We ran DFT-HSE06 on PaVO5 [No. 28] (temperature: 300, grain: 50) and found that its κL along the highest-κL direction (BTE, HSE06, 300 K) is 9.29 W/m·K, its HSE06-BTE average κ_lat at room temperature with no isotope scattering is 6.85 W/m·K, its fractional four-phonon scattering rate Γ4/Γ_tot of heat-carrying phonons at room temperature from the HSE06 Boltzmann transport equation (BTE) is 7.3 %, its mean free path above which phonons carry half of the heat at room temperature (Boltzmann transport, HSE06) is 28.2 nm, its phonon thermal conductivity along a at room temperature from the BTE with HSE06 force constants is 6.41 W/m·K and its lattice contribution to the thermal conductivity along b at room temperature (Boltzmann transport, HSE06 hybrid functional) is 4.79 W/m·K. We ran PBEsol with the coupling to phonons on Pd7AuAs2 [No. 139] and found that its electronic heat capacity coefficient γel is 14.01 mJ/(mol K²).